Calculations on the Al_Ni substitution at the CSL Σ7 (321)[-111] symmetric tilt boundary in NiAl (CsCl structure) (substituting on the most open Ni site, one antisite atom per 0.92 nm²) with r²SCAN (remark: not checked against measurements) yield a ΔE_seg from a substitutional site in bulk NiAl (negative = attractive) of -0.89 eV.